A hafnium–oxygen divacancy (VHf–VO) in monoclinic HfO2 (charge -3, spin 1/2, on the O site with 3 Hf at a mean 2.08 Å, about C1 symmetry, nucleus: Hf with 6 O at 2.04 to 2.24 Å, 3.38 Å from the atom with the most spin) was studied in HSE, where its net spin within the atom's Voronoi cell equals 0.280 electrons, its spin-up minus spin-down s occupation in the atom's PAW sphere equals 0.005 electrons, its p-projected spin magnetization within the atom's PAW sphere equals 0.007 electrons and its integrated d spin density inside the atomic PAW sphere equals 0.135 electrons. Within ωB97M-V/SMD//B3LYP-D4, the second intermediate in the aqueous cleavage of the Si-O bond of Si(OH)3-OSiH3 (a cluster model of SiO2) by water (helped by HF) (3 further explicit waters, etchant at 1 mol/L, associative path; at this point: adduct) is found to have a Wiberg bond index (WBI) for the Si-O bond to the departing group of 0.55, an IAO partial charge of the central Si of 1.86 e and an IAO atomic charge on the departing O atom of -1.01 e. Within harmonic transition-state theory on r2SCAN+rVV10//rev-vdW-DF2, the formation of Ru* and PF3* from Ru(PF3)* on Ru(0001) precovered with 9.8 × 10¹⁴ O atoms/cm² (1.02 nm² of surface per periodic cell) (remark: the same calculation in rev-vdW-DF2 missed its lab check on clean surfaces' barriers; the barrier may be too high, as the path starts above the reactants' lowest state; the saddle has no imaginary mode on a rigid slab) is found to have a log10(k_1/s⁻¹), forward step, T = 200 °C of 2.1, a log10(k_1/s⁻¹), forward step, T = 300 °C of 3.8 and a log10(k_1/s⁻¹), forward step, T = 400 °C of 5.1. Within r2SCAN on HSE06 geometries, a platinum interstitial (Pt_i) in alpha-quartz SiO2 (charge +1, spin 1/2, about C2 symmetry, nucleus: Pt with 2 O at 2.05 Å, part of the defect and with the most spin) (remark: transition-metal guests' couplings missed their lab check; the orbital term is left out, and may be large; in a test radical the isotropic part was over 25% off the all-electron value) is found to have a ¹⁹⁵Pt dipolar hyperfine constant A_dip (A_∥ = A_iso + 2A_dip) of 277 MHz. Tetraisopropoxohafnium adsorbed on a full inhibitor layer of aniline (bound by aniline → C6H6N* + ½ H2; 5.4 per nm²), less one molecule per cell, on bare (111) face of copper (at a gas pressure of 10 Pa, in a 1.48 nm² simulation cell) was studied in transition-state theory on rev-vdW-DF2//r2SCAN+rVV10 (remark: not checked against measurements; with estimated vibrations), where its log10 θ_eq of the intact molecule at 250 °C, neglecting reactions equals -9.3. Within ωB97M-V//PBE0-D3(BJ), the gas-phase reaction TeH(NEt2) → Te + HNEt2 (remark: not checked against measurements; spin-orbit coupling is treated only roughly) is found to have an enthalpy change of the reaction at 298 K of 43.4 kJ mol⁻¹, a reaction Gibbs energy, Δ_rG, at T = 298 K and p = 1 bar of 7 kJ mol⁻¹, a reaction Gibbs energy, Δ_rG, at T = 500 K and p = 1 bar of -18 kJ mol⁻¹ and a reaction Gibbs energy, Δ_rG, at T = 700 K and p = 1 bar of -43 kJ mol⁻¹. the reactant complex of the gas-phase ligand exchange RuOF4 + AlH3 → RuH(O)F3 + AlH2F (singlet) was studied in r2SCAN-D4//ωB97X-D3(BJ) (remark: not checked against measurements), where its enthalpy relative to the separated reactants at 298 K equals -57.0 kJ mol⁻¹. the gas-phase abstraction NbBr5 + CH3 → NbBr4 + CH3Br was studied in ωB97X-D3(BJ), where its first reactant's reacting Nb–Br bond length equals 2.45 Å, its MBO of the reacting Nb–Br bond in reactant 1 equals 1.16 and its Hirshfeld partial charge on the Nb atom of the first reactant equals 0.61 e. Arsenic replacing zinc (AsZn) in ZnInGaO4 (R3m, rhombohedral) (ordered structure, +1 charge state, defect concentration 1×10²⁰ cm⁻³, electron-phonon scattering neglected) was studied in HSE06 (partly with r2SCAN force constants) + T-matrix and Boltzmann transport (remark: the same calculation in r2SCAN missed its lab check on dopants that give free carriers; the defect's scattering is probably a little low; the real, disordered material conducts heat much less well), where its ⟨τ_ph-def⁻¹⟩ at 0.5 THz (IFC perturbation only) equals 0.13 ns⁻¹, its ⟨τ_ph-def⁻¹⟩ at 1 THz (IFC perturbation only) equals 2.9 ns⁻¹, its ⟨τ_ph-def⁻¹⟩ at 1.5 THz (IFC perturbation only) equals 35 ns⁻¹, its ⟨τ_ph-def⁻¹⟩ at 2 THz (IFC perturbation only) equals 200 ns⁻¹, its ⟨τ_ph-def⁻¹⟩ at 3 THz (IFC perturbation only) equals 72 ns⁻¹ and its ⟨τ_ph-def⁻¹⟩ at 4 THz (IFC perturbation only) equals 77 ns⁻¹. Within HSE06-D3(BJ)//r2SCAN+rVV10, the reaction Si-H* + ZrCl4 → Si-ZrCl3* + HCl (ligand exchange on a hydrogen-ended surface) on Si(111) with a monolayer of hydrogen (one H bound to each top Si) (calculated in a cell of 1.15 square nanometers) (remark: its k-points omit Γ, so the gap may be too wide) is found to have a calculated pre-reaction bandgap of the thin slab with surface states included of 1.85 eV, a highest occupied level of the slab relative to the vacuum level before the reaction of -5.27 eV, a position of the initial slab's lowest empty electronic state relative to E_vac of -3.42 eV, a calculated thin-slab E_g at the TS including surface states of 1.82 eV, a calculated E_gap (thin slab, incl. surface states, after reaction, any gas product removed) of 1.80 eV and a top of the slab's occupied states referenced to vacuum after the step once any gaseous product has left of -5.36 eV. Pca2₁ ZrO2 ((001) film, -1% biaxial strain, homogeneous switching via the tetragonal phase) was studied in r2SCAN+rVV10 (remark: not checked against measurements), where its ferroelectric switching barrier equals 45.2 meV per formula unit and its switched charge density along c divided by two (P_s) equals 57.2 μC/cm². a single gas-phase pair of neutral In and Hg atoms (lowest-lying state found, taken as positive with the positive pole at Hg) was studied in scalar-relativistic r2SCAN, where its dipole moment with the atoms 2.6 Å apart equals 0.22 D and its dipole moment with the atoms 2.8 Å apart equals 0.22 D. oxygen vacancy in amorphous indium–gallium–zinc oxide (In:Ga:Zn atomic ratio 3:2:1) (structure 1, 174 atoms per cell) was studied in HSE06 (relaxed in HSE06) + transition-state theory with r2SCAN prefactors (remark: a learned potential made the glass; not checked against measurements), where its common logarithm of the defect's diffusion coefficient in cm² s⁻¹, charge state +2, 100 °C equals -20.5, its common logarithm of the defect's diffusion coefficient in cm² s⁻¹, charge state +2, 200 °C equals -16.2, its common logarithm of the defect's diffusion coefficient in cm² s⁻¹, charge state +2, 300 °C equals -13.4 and its common logarithm of the defect's diffusion coefficient in cm² s⁻¹, charge state +2, 400 °C equals -11.5. The reaction O-H* + MoCl5 → O-MoCl4* + HCl at a full inhibitor layer of phenol (bound by phenol + OH* → C6H5O* + H2O; 3.6 per nm²), less one molecule per cell, on amorphous Al2O3 with 7.2×10¹⁴ OH/cm² (cell footprint 1.11 nm²) was studied in r2SCAN+rVV10 (remark: one patch of a glass that a learned potential made; the slab has a lower form), where its d_TS(H–Cl), reacting atoms equals 1.50 Å, its d_TS(Mo–O), reacting atoms equals 1.85 Å, its d_TS(O–H), reacting atoms equals 1.27 Å and its d_TS(Mo–Cl), reacting atoms equals 2.74 Å. NH3 on ethylbenzene-modified Mo(110) (1.7 ethylbenzene molecules nm⁻²) (1.75 nm² cell, PhEt: ethylbenzene) was studied in optB88-vdW//rev-vdW-DF2 (remark: the same calculation in rev-vdW-DF2 missed its lab check on clean surfaces; the search may have missed a lower arrangement of the layer; the clean surface's cell may differ in width), where its change in adsorbate binding energy from the clean surface (positive = weakened, negative = strengthened) equals 0.25 eV. Within DD-PBE0, an interstitial O2 molecule in amorphous In-Ga-Zn oxide (In:Ga:Zn = 1:2:1) (at a site beside a void where it rests at charge 0 as a triplet O2 molecule, with O bonded to In at 2.59 Å, and O bonded to In at 2.45 Å) (remark: a learned potential made the glass; not checked against measurements, and a related check on crystals missed; one site in one model; includes a lasting rearrangement of the glass) is found to have a transition level ε(0/-) measured down from the CBM of 1.87 eV and a transition level ε(-/2-) measured down from the CBM of 0.94 eV. Within r²SCAN, CdTe (F-43m, cubic) (tensile loading in the [110] direction, uniaxial stress state) is found to have a strain energy at 1% tensile strain of 0.4 meV/atom, a strain energy at 2.5% tensile strain of 2.6 meV/atom, a strain energy at 5% tensile strain of 10.1 meV/atom, a strain energy at 7.5% tensile strain of 21.8 meV/atom, a strain energy at 10% tensile strain of 37.0 meV/atom and a strain energy at 12.5% tensile strain of 55.0 meV/atom. a single gas-phase pair of neutral Se and Cd atoms (lowest electronic state identified) was studied in scalar-relativistic r2SCAN, where its highest occupied molecular orbital (HOMO) energy at r = 0.7 Å equals -2.78 eV, its highest occupied molecular orbital (HOMO) energy at r = 0.8 Å equals -3.77 eV, its highest occupied molecular orbital (HOMO) energy at r = 0.9 Å equals -6.11 eV, its highest occupied molecular orbital (HOMO) energy at r = 1 Å equals -6.78 eV, its highest occupied molecular orbital (HOMO) energy at r = 1.1 Å equals -7.10 eV and its highest occupied molecular orbital (HOMO) energy at r = 1.2 Å equals -6.91 eV. An O atom (of a hydroxyl; neighbours Zn at 1.95 Å (which has 4 O), In at 2.21 Å (6 O), In at 2.21 Å (5 O); H at 1.060 Å; 1.06 Å from the defect) at interstitial H (charge -1; as a hydroxyl; nearest metals Zn at 2.2 Å, In at 2.4 Å, Zn at 2.5 Å, In at 2.6 Å and Zn at 2.6 Å) in amorphous In-Zn mixed oxide with a molar In-to-Zn ratio of 1:3 was studied in r²SCAN (remark: such values missed their lab check; a learned potential made the glass; it may ionize in a larger cell; metals trap two of the electrons, and in HSE06 such forms are almost never as stable as charge +1; includes a lasting rearrangement of the glass; the sign means little, as η is near 1), where its ¹⁷O quadrupolar coupling constant C_Q equals 1.89 MHz and its electric field gradient asymmetry parameter equals 0.99. w-AlN:Lu with Lu at 4.17% of cation sites (σ = 0, Al46Lu2N48 SQS (one configuration), homogeneous P reversal, wurtzite → h-BN-like → inverted wurtzite) was studied in r2SCAN+rVV10, where its anion switching displacement relative to the cations (mean) equals 1.174 Å and its mean effective charge of an anion over its switching displacement equals -2.97 e. Within r2SCAN+rVV10, the reaction Si-H + H2O → Si-OH + H2 of one molecule with one Si-H bond in a-SiN:H ([H] = 20 at.%, cell composition Si44N62H26) (at one 1.48 Å bond picked for a low transition state, with the attacked Si bonded to 1 H and 3 N, and the leaving H to 1 Si, in the product) (remark: the glass is a bond-switching model) is found to have a Bader charge on Si at the site of attack of 3.14 e and a q_Bader(O of the molecule) of -1.51 e. Within RPBE//r2SCAN+rVV10, the reaction N2H4(g) → NH2* + NH2* (dissociative adsorption; NH2 goes to the N rest atom and NH2 to the Ga adatom) at an adatom and the nearest rest atom (bare Ga and bare N) on clean GaN(000-1)-(2×2) surface with Ga adatoms (cell cross-section 1.05 nm² parallel to the surface) (remark: not checked against measurements) is found to have a pre-reaction adsorption energy, negative when bound of -1.07 eV and a ΔE_rxn from the separated reactants to the product of -2.17 eV. Randomly distributed O_C substitutional defects in WC (P-6m2, hexagonal) (c = 11.8/100 per lattice site, or 24% relative to C sites only, static ions, directional average) was studied in r2SCAN + Kubo-Greenwood on PBEsol geometries (remark: not checked against measurements), where its residual electrical resistivity equals 72.7 uOhm cm and its concentration-normalised residual resistivity of the defects equals 6.2 μΩ cm per % of sites. Within GGA-PBEsol, boron replacing aluminum (BAl) in NiAl (Pm-3m, cubic) (remark: not checked against measurements) is found to have a formation energy relative to the most stable B site in the extreme Ni-rich limit, where a native defect has zero formation energy of 0.00 eV, a formation energy relative to the most stable B site in the extreme Al-rich limit, where a native defect has zero formation energy of 0.28 eV and a relative formation energy of B (most stable site = 0) at chemical potentials midway between the two limits of 0.00 eV.